YCoC (Cmcm), no spin
functional: r2SCAN meta-GGA
volume per atom: 15 A^3/atom

TiNbO3N (P2_1)
functional: r2SCAN meta-GGA
volume per atom: 11 A^3/atom

Ca2ReO4(AsO4) (C2)
functional: r2SCAN meta-GGA
volume per atom: 12 A^3/atom

Na7Au9S8 (C2)
functional: DFT (PBEsol)
volume per atom: 22 A^3/atom

Be2SiP2Se (I-4m2)
functional: r²SCANh
volume per atom: 17 A^3/atom

Be2PdSe2S (P-4m2)
functional: r2SCAN meta-GGA
volume per atom: 18 A^3/atom

CaZnAsP (C2/m)
functional: r2SCAN meta-GGA
volume per atom: 20 A^3/atom

LiAuIn (P6_3/mmc)
functional: r2SCAN meta-GGA
volume per atom: 19 A^3/atom

BaPb3Fe2Nb2O12 (P4_2nm)
functional: r2SCAN meta-GGA
volume per atom: 14 A^3/atom

Cu15Zn20FeS36 (P3m1)
functional: r2SCAN meta-GGA
volume per atom: 19 A^3/atom

Y4Bi3Te3 (P4mm)
functional: r²SCAN+rVV10
volume per atom: 30 A^3/atom

KBa5Ru2H12OF (P4/m)
functional: r2SCAN meta-GGA
volume per atom: 15 A^3/atom